Simulation summary

[DFT (r2SCAN)] scandium indium oxide (Sc2InO) [Cmcm]: ρ_calc = 5.24 g/cc, energy relative to competing phases = 31 meV/atom, energy of cohesion = 5.21 eV per atom, DOS at the Fermi level = 0.41 per eV per atom
[DFT (r2SCAN)] Ta3InB3 [Imma]: ρ_calc = 12.40 g/cc, energy of cohesion = 7.05 eV per atom, DOS at the Fermi level = 0.29 per eV per atom
[hybrid DFT (HSE06)] Ti8Ge15RuO48 [P1]: ρ_calc = 4.18 g/cc
[DFT (r2SCAN)] intermetallic Zr16Au17In15 [Fmm2]: ρ_calc = 9.96 g/cc, energy relative to competing phases = 98 meV/atom, energy of cohesion = 4.38 eV per atom, DOS at the Fermi level = 0.27 per eV per atom
[r2SCAN+rVV10] MoGa6Al7Sb6As7F [R3]: ρ_calc = 4.70 g/cc, energy of cohesion = 3.47 eV per atom, DOS at the Fermi level = 0.107 per eV per atom
[DFT (r2SCAN)] iron nickel silicide (Fe2NiSi3) [Cmmm]: ρ_calc = 6.67 g/cc, energy relative to competing phases = 112 meV/atom, energy of cohesion = 4.91 eV per atom, DOS at the Fermi level = 0.29 per eV per atom
[DFT (r2SCAN)] bismuth copper oxide (Bi2CuO4) [P42/mbc]: ρ_calc = 7.71 g/cc, energy relative to competing phases = 112 meV/atom, energy of cohesion = 3.88 eV per atom; vs experiment: Bi2CuO4 (kusachiite, P4/ncc): density = 8.5 g/cm³
[DFT (r2SCAN)] intermetallic NbW3 [Cmcm]: ρ_calc = 16.38 g/cc, energy relative to competing phases = 10 meV/atom, energy of cohesion = 7.64 eV per atom, DOS at the Fermi level = 0.36 per eV per atom
[r2SCANh] Ca16La7BeSb8O48 [P1]: ρ_calc = 5.08 g/cc
[DFT (r2SCAN)] SrLa4O6 [Cmcm]: ρ_calc = 6.45 g/cc, energy of cohesion = 6.39 eV per atom, DOS at the Fermi level = 0.206 per eV per atom
[r2SCAN+rVV10] zinc indium sulfide (Zn2InS4) [R-3m]: ρ_calc = 4.34 g/cc, energy relative to competing phases = 175 meV/atom, energy of cohesion = 3.28 eV per atom, DOS at the Fermi level = 0.48 per eV per atom
[r2SCAN+rVV10] zinc indium sulfide (ZnIn2S4) [I-4]: ρ_calc = 4.24 g/cc, energy relative to competing phases = 30 meV/atom, energy of cohesion = 3.56 eV per atom; vs experiment: ZnIn2S4 ((III)a layered polytype, R3m): density = 4.42 g/cm³
[r2SCAN+rVV10] copper magnesium zinc telluride (CuMgZnTe3) [C2/m]: ρ_calc = 5.22 g/cc, energy of cohesion = 2.97 eV per atom, DOS at the Fermi level = 0.322 per eV per atom
[BEEF-vdW] NaSr3SbO6 [R-3c]: ρ_calc = 5.00 g/cc
[DFT (r2SCAN)] scandium hafnium nitride (Sc2HfN) [R-3m]: ρ_calc = 6.61 g/cc, energy relative to competing phases = 87 meV/atom, energy of cohesion = 5.83 eV per atom, DOS at the Fermi level = 0.67 per eV per atom
[r2SCAN+rVV10] LaAlGeTe [P-3m1]: ρ_calc = 5.22 g/cc, energy relative to competing phases = 156 meV/atom, energy of cohesion = 4.49 eV per atom, DOS at the Fermi level = 0.16 per eV per atom
[DFT (r2SCAN)] yttrium aluminum nitride (YAlN2) [I-42d]: ρ_calc = 4.69 g/cc, energy relative to competing phases = 257 meV/atom, energy of cohesion = 5.86 eV per atom
[DFT (r2SCAN)] Zr2AlGeSi2 [Amm2]: ρ_calc = 5.38 g/cc, energy of cohesion = 5.36 eV per atom, DOS at the Fermi level = 0.259 per eV per atom
[DFT (r2SCAN)] lanthanum aluminum rhodium oxide (La2AlRhO6) [P21/c]: ρ_calc = 7.15 g/cc, energy of cohesion = 6.38 eV per atom
[DFT (r2SCAN)] Ti15O14N7 [P-3]: ρ_calc = 4.52 g/cc, energy relative to competing phases = 82 meV/atom, energy of cohesion = 6.66 eV per atom, DOS at the Fermi level = 0.27 per eV per atom
[DFT (r2SCAN)] titanium nitride (Ti5N4) [I4/m]: ρ_calc = 5.19 g/cc, energy relative to competing phases = 13 meV/atom, energy of cohesion = 6.54 eV per atom, DOS at the Fermi level = 0.47 per eV per atom
[DFT (r2SCAN)] Ni13Pd4Zn2In5N4 [P4/mmm]: ρ_calc = 9.46 g/cc, energy relative to competing phases = 36 meV/atom, energy of cohesion = 4.19 eV per atom, DOS at the Fermi level = 0.39 per eV per atom
[DFT (r2SCAN)] TiV47Ga15BC16 [Pmm2], non-spin-polarized: ρ_calc = 6.44 g/cc, energy of cohesion = 5.43 eV per atom, DOS at the Fermi level = 0.548 per eV per atom
[DFT (r2SCAN)] NaNbO3 [Cc]: ρ_calc = 3.59 g/cc, energy of cohesion = 5.89 eV per atom; vs experiment: NaNbO3 (orthorhombic, Pbcm): density = 4.55 g/cm³